compound & space group & method & average nearest-neighbor distance at the 4-coordinate P site [Å] \\
\hline
monoclinic Al$_{2}$Ga$_{2}$N$_{3}$P & Pm & PBEsol & 2.241 \\
InGa2AlP4 & Cm & PBE & 2.435 \\
monoclinic cobalt silver phosphide (CoAgP$_{4}$) & P2$_{1}$/c & PBE & 2.339 \\
IrP2 & P21/c & PBEsol & 2.329 \\
monoclinic Al$_{4}$N$_{3}$P & Cm & r2SCAN & 2.204 \\
monoclinic O$_{8}$P$_{2}$SiW & Pm & rev-vdW-DF2 & 1.775 \\
InGa5P3Sb3 & Cm & PBEsol & 2.434 \\
InGa4P3Sb2 & Cm & PBEsol & 2.432 \\
monoclinic AlGaPSb & Pm & PBE & 2.421 \\
monoclinic Al$_{3}$AsInP$_{3}$ & Cm & r2SCAN & 2.429 \\
β-Cu2P2O7 & C2/m & PBE & 1.551 \\
Cd2P2O7 & C2/m & PBE & 1.555 \\
In2Al2As3P & Pm & r2SCAN & 2.457 \\
monoclinic gallium aluminum phosphide (GaAl$_{5}$P$_{6}$) & Pm & PBEsol & 2.367 \\
GaAl2P3 & Cc & PBEsol & 2.364 \\